When the gas-phase dissociation BMe(AsH3) → B(AsH3) + CH3 is calculated with ωB97M-V//ωB97X-D3(BJ) (remark: not checked against measurements; a ground state's spin is unsure), the bond dissociation energy at 0 K is 3.88 eV.
We ran r2SCAN on Nb-doped polar orthorhombic (Pca2_1) ZrO2 with Nb on 12.5% of the cation sites and compensating vacancies on 3.12% of the cation sites (zero external stress, single Zr27Nb4O64 SQS cell, concerted ferroelectric switching via tetragonal geometry) (remark: the same calculation in r2SCAN+rVV10 missed its lab check; the tetragonal structure is distorted; real films switch at far lower fields) and found that its intrinsic coercive field from the path's steepest slope (forward) is 8.7 MV/cm and its intrinsic coercive field from the path's steepest slope (backward) is 6.2 MV/cm.